## interstitial H in amorphous Ga2O3, 180-atom sample no. 2
DFT-r2SCAN results
remark: a learned potential made the glass; not checked against measurements; the RPA puts such levels lower in energy
transition level below conduction band (+1/-1, between each charge's most stable site, counting only the hydride at -1): -0.12 eV
transition level below conduction band (+1/-1, between each charge's most stable site): -0.12 eV

## silicon at a Σ7 (321)[-111] symmetrical tilt grain boundary in face-centered cubic iridium, on Ir sites, solute coverage 3.62 atoms/nm²
PBEsol + Landauer transport results
remark: the same calculation in r2SCAN missed its lab check on pure metals' clean boundaries; the solute changed the boundary's structure; the functionals differ widely on the added resistance; may not be converged
specific resistance added to the clean boundary's: -0.060 fΩ m²
specific resistance: 0.664 fΩ m²
mean electron reflection probability: 57.3 %
Landauer conductance per area: 0.8623 ×10¹⁵ S/m²